Ba4 Sb2 Te1 (Cc), point defect V_{Te}^0
functional: r2SCAN+rVV10
change in total supercell magnetisation on introducing a vacancy: 0.00 μB

Ac2 Ba1 S4 (I-42d), point defect V_{S}^0
functional: r2SCAN+rVV10
change in total supercell magnetisation on introducing a vacancy: 0.00 μB

4H-barium ruthenium trioxide, point defect V_{O}^0
functional: DFT (r2SCAN)
change in total supercell magnetisation on introducing a vacancy: 0.00 μB

B5 Ba10 Cu1 N12 (C2/m), point defect V_{Ba}^0
functional: DFT (r2SCAN)
remark: unsure
change in total supercell magnetisation on introducing a vacancy: 0.00 μB

Al5 Cu1 O9 (P-3), point defect V_{O}^0
functional: DFT (r2SCAN)
change in total supercell magnetisation on introducing a vacancy: -2 μB

Sb2 Se5 Te1 (Cmcm), point defect V_{Te}^0
functional: r2SCAN+rVV10
change in total supercell magnetisation on introducing a vacancy: 0.00 μB

Li2 Mo3 Se4 (P1), point defect V_{Se}^0
functional: DFT (r2SCAN)
change in total supercell magnetisation on introducing a vacancy: 0.00 μB

Ca4 Si1 Te2 (I-42d), point defect V_{Te}^0
functional: r2SCAN+rVV10
change in total supercell magnetisation on introducing a vacancy: 0.00 μB

Cd2 P2 Se2 Sr3 (R-3m), point defect V_{Se}^0
functional: DFT (r2SCAN)
change in total supercell magnetisation on introducing a vacancy: 0.00 μB

ThHf5N8 (P4332), neutral N vacancy
functional: DFT (r2SCAN)
change in total supercell magnetisation on introducing a vacancy: 0.00 μB

Li1 O2 Ta1 (P6_3/mmc), point defect V_{Ta}^0
functional: DFT (r2SCAN)
change in total supercell magnetisation on introducing a vacancy: 1 μB

Bi2 Nb3 S6 (P6_3/mcm), point defect V_{Bi}^0
functional: DFT (r2SCAN)
change in total supercell magnetisation on introducing a vacancy: 0.00 μB

Pb3 Pd5 (P2/c), point defect V_{Pd}^0
functional: DFT (r2SCAN)
change in total supercell magnetisation on introducing a vacancy: 0.00 μB

silicon mononitride (P6_3/mmc), point defect V_{N}^0
functional: DFT (r2SCAN)
change in total supercell magnetisation on introducing a vacancy: 1 μB

Ca2Ge7O16 (P-4b2), neutral O vacancy
functional: DFT (r2SCAN)
change in total supercell magnetisation on introducing a vacancy: 0.00 μB

Ca1 Pb2 S3 (Immm), point defect V_{S}^0
functional: r2SCAN+rVV10
change in total supercell magnetisation on introducing a vacancy: 0.00 μB